{"formula": "hausmannite (manganomanganic oxide)", "xc": "PBE+D3", "remark": "D3 may have made this false; the highest polar mode's", "TO phonon at Γ [cm⁻¹]": 563}
{"formula": "CsCl-type caesium iodide", "xc": "DFT (PBEsol)", "TO phonon at Γ [cm⁻¹]": 58.2, "observed": "zone-centre TO phonon = 62 cm⁻¹ (infrared reflectivity oscillator fit)"}
{"formula": "rock-salt europium monoselenide", "xc": "r2SCAN+rVV10", "TO phonon at Γ [cm⁻¹]": 141, "observed": "zone-centre TO phonon = 134 cm⁻¹ (cubic, 2 K, IR measurement)"}
{"formula": "sellaite (magnesium difluoride)", "xc": "revPBE", "remark": "the highest polar mode's", "TO phonon at Γ [cm⁻¹]": 406}
{"formula": "burnt lime", "xc": "vdW-DF-cx", "TO phonon at Γ [cm⁻¹]": 281, "observed": "zone-centre TO phonon = 295 cm⁻¹"}
{"formula": "rock-salt rubidium bromide", "xc": "r2SCAN+rVV10", "TO phonon at Γ [cm⁻¹]": 95.7, "observed": "zone-centre TO phonon = 87.6 cm⁻¹ (single crystal)"}
{"formula": "Ag2MoO4", "sg": "Fd-3m", "xc": "RPBE", "remark": "the highest polar mode's", "TO phonon at Γ [cm⁻¹]": 738}
{"formula": "aluminium arsenide", "xc": "OFR2", "TO phonon at Γ [cm⁻¹]": 356, "observed": "zone-centre TO phonon = 364 cm⁻¹ (zincblende)"}
{"formula": "indium monophosphide", "xc": "BEEF-vdW", "TO phonon at Γ [cm⁻¹]": 283, "observed": "zone-centre TO phonon = 37.9 meV, or 306 cm⁻¹ (zincblende, inelastic neutron scattering)"}
{"formula": "galena (lead monosulfide)", "sg": "No. 225", "xc": "AM05", "TO phonon at Γ [cm⁻¹]": 59.1, "observed": "zone-centre TO phonon = 67 cm⁻¹ (NaCl type, 77 K)"}
{"formula": "spinel zinc gallium oxide", "sg": "No. 227", "xc": "r2SCAN+rVV10", "remark": "the highest polar mode's", "TO phonon at Γ [cm⁻¹]": 566}
{"formula": "CrSc₃O₆", "sg": "No. 148", "xc": "RPBE", "remark": "the highest polar mode's", "TO phonon at Γ [cm⁻¹]": 586}
{"formula": "CrBr3", "sg": "R-3", "xc": "hybrid DFT (HSE06)", "remark": "the highest polar mode's", "TO phonon at Γ [cm⁻¹]": 312}
{"formula": "zinc-blende AlP", "sg": "F-43m", "xc": "revTPSS", "TO phonon at Γ [cm⁻¹]": 431, "observed": "zone-centre TO phonon = 439.4 cm⁻¹ (zincblende, single crystal)"}
{"formula": "NaCl-type barium monoselenide", "xc": "vdW-DF-cx", "TO phonon at Γ [cm⁻¹]": 110, "observed": "zone-centre TO phonon = 100 cm⁻¹"}
{"formula": "rock-salt LaS", "sg": "Fm-3m", "xc": "vdW-DF3-opt2", "TO phonon at Γ [cm⁻¹]": 266}
{"formula": "GdFeO3", "sg": "Pnma", "xc": "r2SCAN+D3", "remark": "the highest polar mode's", "TO phonon at Γ [cm⁻¹]": 542}
{"formula": "rock-salt NbC", "sg": "Fm-3m", "xc": "RPBE", "TO phonon at Γ [cm⁻¹]": 505, "observed": "zone-centre TO phonon = 17 THz (zone-centre optical mode, TO and LO not distinguished)"}
{"formula": "beta-triniobium octabromide", "xc": "BLYP", "remark": "it relaxed far from the starting structure; the highest polar mode's", "TO phonon at Γ [cm⁻¹]": 277}
{"formula": "cubic boron nitride", "xc": "HSE06+D3", "TO phonon at Γ [cm⁻¹]": 1100, "observed": "zone-centre TO phonon = 132 meV (zincblende, 300 K, infrared reflectivity)"}
{"formula": "MgFe2O4", "sg": "Imma", "xc": "r2SCAN+U", "remark": "the highest polar mode's", "TO phonon at Γ [cm⁻¹]": 683}